Computed values

(001) monoclinic ZnPdGaO4 surface (C2/m, no. 12), outermost layer half a layer of Ga, subsurface Zn by r²SCAN -> surface energy 1.32 J/m²
tetragonal LaVO4 (I41/amd), Mo on V's site by DD-RSH-CAM (remark: further charges may be stable) -> transition level above valence band (+1/0) 4.76 eV, transition level below conduction band (+1/0) 1.49 eV